Computed values

r2SCAN+rVV10 gives orthorhombic Ag3NbTe2S2 (No. 35) a u_rms(Te) along a at 298 K of 0.120 Å, an rms displacement of Te along the b axis at 298 K of 0.150 Å, a root mean square atomic displacement (Te, ∥ c, 298 K) of 0.146 Å, a u_rms(S) along a at 298 K of 0.144 Å, an rms displacement of S along the b axis at 298 K of 0.122 Å and a root mean square atomic displacement (S, ∥ c, 298 K) of 0.137 Å.
r2SCAN meta-GGA gives monoclinic Ba2PrRuO6 (No. 12) (T = 300 K) a frequency at which the normalised accumulated lattice thermal conductivity reaches 50% of 90 cm-1 and a frequency at which the normalised accumulated lattice thermal conductivity reaches 90% of 332 cm-1.
r2SCAN meta-GGA predicts that hexagonal SrGa2P2 (No. 194) (T = 300 K) has a grain-interior phonon thermal conductivity parallel to a at 100 nm grain size of 7.1 W m-1 K-1, a κ_L ∥ b (within one 100 nm grain) of 7.1 W m-1 K-1 and an intragranular κ_lat along the c axis (grain size 100 nm) of 4.4 W m-1 K-1.
r2SCAN meta-GGA predicts that tetragonal SrLaMgNbO6 (No. 82) (remark: has imaginary modes) has a maximum imaginary frequency in the phonon spectrum (given as negative) of -85 cm-1 and a maximum phonon frequency of 783 cm-1.